Computed values

When a nearest-neighbor Be_B–V_N pair in boron nitride (BN) (#216) (charge -1, spin 1/2, about Cs symmetry, nucleus: B with 3 N at 1.54 to 1.62 Å, 2.67 Å from the atom with the most spin, mean of 2 alike) is calculated with r²SCAN on HSE06 geometries (remark: in a test radical the isotropic part was over 25% off the all-electron value), the isotropic component of the boron-11 hyperfine interaction is 80.5 MHz and the b(¹¹B) (A∥ = a + 2b) is 7.87 MHz. When B on Ga's site next to a vacancy of Ga in zinc-blende GaAs (F-43m) (charge -2, spin 1/2, about Cs symmetry, nucleus: B with 4 As at 2.13 to 2.16 Å, part of the defect, 2.13 Å from the atom with the most spin) is calculated with PBEsol on HSE06 geometries, the isotropic component of the boron-11 hyperfine interaction is -4.12 MHz, the b(¹¹B) (A∥ = a + 2b) is 0.96 MHz, the ¹¹B quadrupolar coupling constant C_Q is 0.20 MHz and the site spin magnetisation (Voronoi-cell integration) is 0.015 electrons.